Cu2Al3 (space group P-3m1) by HSE06 -> theoretical band gap 0.00 eV